Calculations on Nb [Im-3m] (in tension along [110], other stresses relaxed) with DFT-r2SCAN (remark: the structure may change to another form before the highest stress; past the first instability in r2SCAN) yield a shortest Nb-Nb distance (among the unstrained crystal's neighbours, at the highest stress) of 2.66 Å and a longest Nb-Nb distance (among the unstrained crystal's neighbours, at the highest stress) of 3.88 Å.